Calculated properties

At the r2SCAN molecular dynamics level, a knocked-on magnesium atom in cubic magnesium monoxide [Fm-3m] (E_recoil = 74 eV, single run, T = 0 K, N = 184 atoms, CN = 6 (O), PKA direction [-1 0.09 0.76], 37° off the PKA→O bond vector, impact parameter b = 0.5 Å to Mg 2.9 Å ahead) shows a time to peak potential energy of 42.9 fs, a PKA displacement at the potential energy maximum of 2.83 Å, a minimum Mg–Mg distance reached in the cell of 1.07 Å, a shortest Mg-O interatomic distance in the supercell during the trajectory of 1.27 Å and a minimum O–O distance reached in the cell of 1.85 Å.
At the r2SCAN molecular dynamics level, a knocked-on nitrogen atom in boron nitride (hexagonal BN structure, atom with 3 B neighbours, 192 atoms at 0 K, lattice from r2SCAN+rVV10, recoil direction [0 -1 1 0.32] (63° from a bond), passing 1.2 Å from the B atom 2.6 Å along the path, one run with a 24.8 eV recoil) shows a time to peak potential energy of 29.0 fs, a PKA displacement at the potential energy maximum of 2.79 Å, a minimum B–B distance reached in the cell of 2.20 Å, a shortest B-N interatomic distance in the supercell during the trajectory of 1.30 Å and a minimum N–N distance reached in the cell of 1.44 Å.
According to r2SCAN molecular dynamics, a knocked-on aluminum atom in cubic aluminium antimonide [F-43m] (4-fold coordinated by Sb, 144 atoms in the cell, 0 K, knock-on direction ≈3° from [111] and 3° from an outward bond vector, Sb atom 2.7 Å ahead and 0.1 Å off that line, one run with recoil energy 13.1 eV) has a time to peak potential energy of 13.9 fs, a PKA displacement at the potential energy maximum of 1.03 Å, a minimum Al–Al distance reached in the cell of 2.47 Å, a shortest Al-Sb interatomic distance in the supercell during the trajectory of 1.71 Å and a minimum Sb–Sb distance reached in the cell of 2.94 Å.
According to r2SCAN molecular dynamics, a knocked-on arsenic atom in cubic aluminium arsenide [F-43m] (PKA coordinated by 4 Al, 144-atom supercell, 0 K, recoil direction [0.32 -0.48 1], 26° from the direction to a bonded neighbor, impact parameter 1.1 Å with the Al atom 2.2 Å ahead, single trajectory, PKA energy 18.8 eV) has a time to peak potential energy of 168.4 fs, a PKA displacement at the potential energy maximum of 4.05 Å, a minimum Al–Al distance reached in the cell of 2.40 Å, a shortest Al-As interatomic distance in the supercell during the trajectory of 1.83 Å and a minimum As–As distance reached in the cell of 2.14 Å.